{"formula": "Mg3 S2 Se1", "sg": "Immm, no. 71", "xc": "HSE06", "calculated energy gap [eV]": 3.2}
{"formula": "CdHgSn2S2", "sg": "Pm", "xc": "HSE06", "calculated energy gap [eV]": 0.0}
{"formula": "Bi1 O8 Sb1 V2", "sg": "P2, no. 3", "xc": "PBEsol+U", "calculated energy gap [eV]": 2.6}
{"formula": "Al2 In4 P3 Sb3", "sg": "P3m1, no. 156", "xc": "r²SCAN+D3(BJ)", "calculated energy gap [eV]": 0.0}
{"formula": "Hf1 O8 Si3", "sg": "C2/m, no. 12", "xc": "mTASK", "calculated energy gap [eV]": 5.4}
{"formula": "Hf1 Pb1 Zr1", "sg": "P4/nmm, no. 129", "case": "lattice fixed to that of HfZrSn", "xc": "HSE06", "calculated energy gap [eV]": 0.0}
{"formula": "K1 Li3 S4 Ti1", "sg": "P-43m, no. 215", "xc": "DD-r²SCANH", "calculated energy gap [eV]": 5.2}
{"formula": "Sc3Ag2Zn", "sg": "P4/mmm", "case": "on the lattice of Sc3Cu2Zn", "xc": "PBEsol", "calculated energy gap [eV]": 0.0}
{"formula": "Cu1 F6 Li1 Sr1", "sg": "P312, no. 149", "xc": "PBEsol+DMFT", "calculated energy gap [eV]": 4.9}
{"formula": "Ag1 Ga1 Hg2 S4", "sg": "I-42m, no. 121", "case": "(001) in-plane biaxial strain of +1%", "xc": "PBEsol", "remark": "doubtful: the gap is so narrow that the bands may be crossed or inverted", "calculated energy gap [eV]": 0.1}
{"formula": "β-HgI2", "case": "under an applied pressure of 2 GPa", "xc": "HSE06+D3", "calculated energy gap [eV]": 2.4, "observed": "HgI2 (β, Cmc21) at ambient pressure: band gap = 2.39 eV"}
{"formula": "Hg1 Pt1 Ti1", "sg": "P4/nmm, no. 129", "case": "+1.2% [100]/[001] shear strain", "xc": "r²SCAN+SOC", "calculated energy gap [eV]": 0.0}
{"formula": "Al3 Co1 Ru2", "sg": "P4/mmm, no. 123", "xc": "OFR2", "calculated energy gap [eV]": 0.0}
{"formula": "O4 Si1 Zn2", "sg": "Pbam, no. 55", "xc": "DD-RSH-CAM", "calculated energy gap [eV]": 6.0, "observed": "O4 Si1 Zn2 (willemite, R-3): band gap = 5.4 eV"}
{"formula": "ordered MgTe0.25Se0.75", "sg": "Pm-3m, no. 221", "case": "(111) in-plane biaxial strain of +1%", "xc": "HSE06", "calculated energy gap [eV]": 1.9}
{"formula": "Hf3C2N", "sg": "P-3m1", "xc": "HSEsol+SOC", "calculated energy gap [eV]": 0.0}